| Formula | Space group | Method | Calculated excess of the least direct gap over the band gap in LAK [eV] |
|---|---|---|---|
| HgAg<sub>2</sub>SiSe<sub>4</sub> | I-42m | LAK | 0.08 |
| SrGeTeO<sub>6</sub> | P312 | LAK | 0.21 |
| CuAu-I ordered GaInAs<sub>2</sub> | - | LAK | 0.00 |